First-principles data

Task: estimate the HSE06 result for Zn on Si's site next to interstitial C in diamond cubic Si (Fd-3m) (charge -1, spin 1/2, about C2v symmetry, nucleus: Si with 4 Si at 2.34 to 2.36 Å, 5.2 Å from the atom with the most spin, mean of 4 alike) (remark: a lower, rearranged state exists; the isotropic part lacks core polarization).
Answer: principal ²⁹Si hyperfine value (smallest in size) -14.4 MHz, principal ²⁹Si hyperfine value (middle in size) -14.7 MHz and principal ²⁹Si hyperfine value (largest in size) -18.7 MHz